DFT results

## La6Ge2Sb3Te (C2/m)
r2SCAN+rVV10 results
orbital-resolved DOS at E_F for La 5d (eV⁻¹ per La atom): 0.33
orbital-resolved DOS at E_F for La 4f (eV⁻¹ per La atom): 0.086
orbital-resolved DOS at E_F for Ge 4s (eV⁻¹ per Ge atom): 0.002
orbital-resolved DOS at E_F for Ge 4p (eV⁻¹ per Ge atom): 1.13
orbital-resolved DOS at E_F for Sb 5s (eV⁻¹ per Sb atom): 0.004
orbital-resolved DOS at E_F for Sb 5p (eV⁻¹ per Sb atom): 0.39

## TiCuGeSi (P4/nmm)
r²SCAN results
ε″ (interband, 0.5 eV): 43
ε″ (interband, 0.75 eV): 24
ε″ (interband, 1 eV): 25
ε″ (interband, 1.25 eV): 26
ε″ (interband, 1.5 eV): 33
ε″ (interband, 2 eV): 23

## Fr4OsO4 (I4/m)
r2SCAN+rVV10 results
density-of-states mass of conduction electrons: 10 m₀
effective DOS N_c (T = 300 K): 8e+20 per cm³
energy offset of the next same-spin conduction band: 0.54 eV
effective hole mass: 19 m₀
valence band DOS mass: 14 m₀
effective valence band density of states (300 K): 1.3e+21 per cm³

## Cs2OsS4 (P21/m)
r2SCAN+rVV10 results
effective mass of electrons: 5.40 m₀

## Zr3Co2Zn3 (P-62m)
r²SCAN results
shear elastic modulus: 39.6 GPa
elastic modulus (E): 107 GPa
Poisson ratio (ν): 0.35
theoretical density: 7.33 g/cm^3
bulk modulus (K): 115 GPa
universal anisotropic index: 0.59

## RbNaTeF6 (P312)
r²SCAN results
⟨q_Bader⟩(Rb): 0.93 e
⟨q_Bader⟩(Na): 0.91 e
⟨q_Bader⟩(Te): 2.74 e
⟨q_Bader⟩(F): -0.76 e

## KScI4 (C2/c)
r2SCAN+rVV10 results
NN Sc–I separation: 2.81 angstrom
NN K–I separation: 3.42 angstrom

## thiospinel magnesium thiochromite
HSE results
calculated E_g (direct): 2.87 eV

## BaMnV2O8 (C2/m)
r2SCAN+U shifted to the HSE06 gap results
photon energy hν at the 1 per micron onset of direct absorption: 3.65 eV
calculated onset energy in excess of the band gap E_g: 0.27 eV
photon energy hν at the 10 per micron onset of direct absorption: 3.93 eV
α at 589 nm (direct transitions only): 0.00 per μm
ideal solar cell efficiency for a 0.5 μm thick absorber with direct absorption only: 0.8 %

## Ba8Sb5I (I-4)
r2SCAN+rVV10 results
main component V_zz of the EFG tensor at I: 2.35 ×10²¹ V/m²
asymmetry parameter η of the I EFG tensor: 0.00
magnitude of C_Q(I): 39.2 MHz
frequency of the uppermost I NQR line: 11.7 MHz

## Sc6FeZn5 (Immm)
r²SCAN results
E_f: -0.3 eV per atom

## Ba2InGaO5 (Imma)
r²SCAN results
number of 4s electrons per gallium atom in filled states: 0.5
centre of gravity of the occupied Ga 4s states with respect to the top of the valence band: -6.10 eV
number of 4p electrons per gallium atom in filled states: 0.9
centre of gravity of the occupied Ga 4p states with respect to the top of the valence band: -3.65 eV
number of 2p electrons per oxygen atom in filled states: 5.1
centre of gravity of the occupied O 2p states with respect to the top of the valence band: -2.01 eV